According to DFT-PBEsol, monoclinic CoIrSi$_2$ [P2$_1$] (+1.2% biaxial strain in the (001) plane) has a longest distance from Co to its first shell of neighbours of 2.905 Å and a strain normal to the (001) plane of -1.378 %.